Li2CrV3O8 in C2/m by r2SCAN+U -> Mg intercalation capacity 144 mAh/g, V_avg for Mg intercalation 1.50 V